First-principles data

compound & symmetry & theory & remark & result \\
\hline
C4 Pb1 Si4 Sn1 & Cm & r2SCAN & doubtful: it includes the strain energy of another functional's geometry & formation energy 0.45 eV per atom \\
Ag1 Cu4 Ru2 & R3m & SevenNet-0 (machine-learned potential) & - & shear modulus (Hill average) 24.33 GPa; Young's modulus (Hill average) 68.48 GPa; elastic constant C11 170.5 GPa; elastic constant C12 123.7 GPa; elastic constant C13 81.86 GPa; elastic constant C33 190.4 GPa \\